Calculated properties

Compound, Symmetry, System, Theory, Remark, Work function [eV]
HfZrBi (100) surface, "I4mm, No. 107", t_film = 11.2 Å, hybrid DFT (HSE06), -, 3.74
Ni2AuGa, -, "(100) film, about 9 Å thick (on the ordered crystal's own axes), with Pd for the outermost Ni", DFT (r2SCAN), -, 4.33
Ti₃Nb (010) surface, "Amm2, No. 38", t_film = 9.5 Å, DFT (r2SCAN), -, 3.28
TaNb₂Ge₂ (100) surface, "P4/mbm, No. 127", t_film = 6.8 Å, r2SCAN+SOC, -, 4.29
Y₄PtIn₃ (110) surface, "P4/mmm, No. 123", t_film = 12.5 Å, vdW-DF3-opt2, -, 3.71
Fe₆Co₂N, -, "(101)-oriented film, thickness ≈ 8 Å, indices referred to the ordered cell", DFT (PBEsol), -, 4.89
LaUAs2, P4/mmm, "(110) surface, 5.9 Å film", PBEsol+D3(BJ), -, 3.40
Ta₄SiSe₈ (001) surface, "F-43m, No. 216", t_film = 5.2 Å, hybrid DFT (HSE06), -, 4.83
Mg₂LaAu₄Zn (11-20) surface, "R-3m, No. 166", t_film = 11.3 Å, DFT (PBEsol), -, 3.95
MgLaIr2Ge2, P-3m1, "(10-10) surface, 15.0 Å film", DFT (r2SCAN), -, 4.52
DyS (110) surface, "Fm-3m, No. 225", t_film = 3.9 Å, r2SCAN+SOC, not the ground state; doubtful, 2.35
SrAuBi2, -, "(100) film, about 7 Å thick (on the ordered crystal's own axes), with Ba for the outermost Sr", DFT-LDA, -, 3.02